Simulation summary

FeCoNiAl (F-43m), Ir substituting for Co, 1 in 8 / vdW-DF-cx / mean density of states in a window of roughly ±0.4 eV centred on EF 0.967 states/eV per atom / spin polarisation near the Fermi level -57.11 % / net magnetic moment of the simulation cell (spin only) 33.38 Bohr magnetons / largest on-site spin moment 2.759 Bohr magnetons
AlB2-type tantalum diboride, W_Ta defect, 1/8 substitution / LAK / mean density of states in a window of roughly ±0.4 eV centred on EF 0.310 states/eV per atom
CaPtSb (Pnma), Bi substituting for Sb, 1 in 8 / r²SCAN+SOC / mean density of states in a window of roughly ±0.4 eV centred on EF 0.369 states/eV per atom
Al3Co4Ga (Pmmm) / AM05 / mean density of states in a window of roughly ±0.4 eV centred on EF 0.535 states/eV per atom
Au2InNi (P4/mmm), In_Ni^{0} defect, supercell size: 32 atoms / PBEsol / mean density of states in a window of roughly ±0.4 eV centred on EF 0.481 states/eV per atom
V4AuCuC2 (P-6m2) / vdW-DF3-opt1 / mean density of states in a window of roughly ±0.4 eV centred on EF 0.685 states/eV per atom
CaIn4MnS8 (R3m), Ti_In defect (4-fold site), 1/8 substitution / PBEsol (remark: not the ground state) / mean density of states in a window of roughly ±0.4 eV centred on EF 0.227 states/eV per atom / spin polarisation near the Fermi level 36.58 % / net magnetic moment of the simulation cell (spin only) 10.69 Bohr magnetons / largest on-site spin moment 4.202 Bohr magnetons
Zr3AlC2 MAX phase (P63/mmc), Sb substituting for Zr (6-fold site), 1 in 18 / HSE06 / mean density of states in a window of roughly ±0.4 eV centred on EF 0.258 states/eV per atom
BiPt2Te3 (P-3m1) / r²SCAN-L / mean density of states in a window of roughly ±0.4 eV centred on EF 0.438 states/eV per atom
Pt3S2Se3Te (Cm) / rev-vdW-DF2 / mean density of states in a window of roughly ±0.4 eV centred on EF 0.235 states/eV per atom
Ge2Pt4Sr3 (C2/m) / mBEEF / mean density of states in a window of roughly ±0.4 eV centred on EF 0.408 states/eV per atom
Al3Cu3NbTa (P4mm), Au_Cu defect (next to 2 Al, 6 Cu, 2 Nb and 2 Ta), 1/12 substitution / WC / mean density of states in a window of roughly ±0.4 eV centred on EF 0.552 states/eV per atom
Ge3Sc10Te3 (P31m), Al_Ge defect, 1/9 substitution / HSE06 / mean density of states in a window of roughly ±0.4 eV centred on EF 0.593 states/eV per atom
P4Pa3 (I-43d) / r2SCAN / mean density of states in a window of roughly ±0.4 eV centred on EF 1.329 states/eV per atom
LaRhGa (P4/nmm), Ge substituting for Ga, 1 in 8 / HSE06 / mean density of states in a window of roughly ±0.4 eV centred on EF 0.543 states/eV per atom
GeHfSi2Ti2Zr3 (Amm2) / MS-B86bl / mean density of states in a window of roughly ±0.4 eV centred on EF 0.684 states/eV per atom
Mo3Al2C (P4132) / BEEF-vdW / mean density of states in a window of roughly ±0.4 eV centred on EF 0.680 states/eV per atom
Ni7Sn8 (P2/m), neutral Sn vacancy (next to 5 Ni and 1 Sn), 30-atom cell / PBEsol / mean density of states in a window of roughly ±0.4 eV centred on EF 0.496 states/eV per atom
B3C2Hf15N10 (C2/m), small pair separation / HSE12s / mean density of states in a window of roughly ±0.4 eV centred on EF 0.182 states/eV per atom
Ca2Pd6Sb (C2/m), Au_Pd defect (10-fold site), 1/24 substitution / vdW-DF-C09 / mean density of states in a window of roughly ±0.4 eV centred on EF 0.475 states/eV per atom
AgNi2Sc (P4/mmm), Lu_Sc defect, with 12.5% lutetium / PBEsol (remark: doubtful: differences from other cells or methods may come from unequal k-meshes, smearings or other settings) / mean density of states in a window of roughly ±0.4 eV centred on EF 0.397 states/eV per atom
Au11CuSr (P-1), V_Au^{0} defect (next to 9 Au and 1 Cu), supercell size: 26 atoms / vdW-DF3-opt2 (remark: doubtful) / mean density of states in a window of roughly ±0.4 eV centred on EF 0.271 states/eV per atom
Hf5Te4 (I4/m), La_Hf defect (13-fold site), with 10% lanthanum / HSE12s / mean density of states in a window of roughly ±0.4 eV centred on EF 0.551 states/eV per atom
Heusler MnNi2Sb (Fm-3m), neutral Mn-on-Ni antisite, 32-atom cell / r2SCAN / mean density of states in a window of roughly ±0.4 eV centred on EF 0.500 states/eV per atom / spin polarisation near the Fermi level -15.29 % / net magnetic moment of the simulation cell (spin only) 35.59 Bohr magnetons / largest on-site spin moment 3.852 Bohr magnetons
IrNb4Pd3Si4 (Pm), Ga_Si defect (site 4 of 4), 1/8 substitution / HSE06 / mean density of states in a window of roughly ±0.4 eV centred on EF 0.367 states/eV per atom
MoTa2W (F-43m), Nb_Mo defect, 1/8 substitution / PBEsol / mean density of states in a window of roughly ±0.4 eV centred on EF 0.749 states/eV per atom
WC-type hafnium monosulfide, O_S defect, 1/18 substitution / HSE06 / mean density of states in a window of roughly ±0.4 eV centred on EF 0.065 states/eV per atom
IrRu4 (P-6m2), Co_Ru defect (site 4 of 5), with 12.5% cobalt / LDA / mean density of states in a window of roughly ±0.4 eV centred on EF 0.937 states/eV per atom / spin polarisation near the Fermi level -0.80 % / net magnetic moment of the simulation cell (spin only) 1.059 Bohr magnetons / largest on-site spin moment 1.054 Bohr magnetons
La2Pd2In (P4/mbm) / LAK / mean density of states in a window of roughly ±0.4 eV centred on EF 0.606 states/eV per atom
GeIn4S3 (Pmmn), Au_Ge defect, 1/4 substitution / vdW-DF-cx / mean density of states in a window of roughly ±0.4 eV centred on EF 0.194 states/eV per atom
Mg4Pt2Y (P42/mnm), Ag_Mg defect, 1/32 substitution / HISS / mean density of states in a window of roughly ±0.4 eV centred on EF 0.394 states/eV per atom
Ag3InMg4 (P4/mmm) / HISS / mean density of states in a window of roughly ±0.4 eV centred on EF 0.223 states/eV per atom